| compound | symmetry | system | theory | remark | result |
|---|---|---|---|---|---|
| orthorhombic strontium aluminum gallium germanide SrAl₂GaGe | Imm2 | - | r2SCAN | - | density of states within about 0.2 eV of the Fermi level 0.293 states/eV per atom; Drude plasma energy (mean over directions) 4.866 eV; resistivity times mean free path, ρλ (mean over directions) 18.91 10⁻¹⁶ Ω m² |
| rhombohedral CSi₇ | R3 | - | PBEsol | doubtful: the cells may differ in a second way, such as a distortion that only some of them made, so their differences needn't come from the stated change | elastic constant C33 33.16 GPa; elastic constant C44 58.64 GPa |
| cubic ordered AgI₀.₂₅Cl₀.₇₅ | Pm-3m | - | HSEsol | - | calculated band gap 1.72 eV |
| trigonal magnesium lanthanum copper phosphide MgLaCuP₂ | P3m1 | - | LDA | - | volume 19.5 Å³ per atom |
| tetragonal MoCu₃Zn₂ intermetallic | P4/mmm | - | PET-OMat-S (machine-learned potential) | - | volume 13.2 Å³ per atom |
| tetragonal Pt₃ZnGa₂ intermetallic | P4/mmm | - | HSE12s | - | calculated band gap 0.00 eV |
| rhombohedral ruthenium aluminum chloride RuAlCl₆ | R-3m | under uniaxial strain of +2% in the [0001] direction | optPBE-vdW | not the ground state | volume 30.4 Å³ per atom |
| orthorhombic CrIr₅ intermetallic | Cmmm | - | HSE06 | without LO-TO splitting | top optical phonon 267 cm⁻¹ |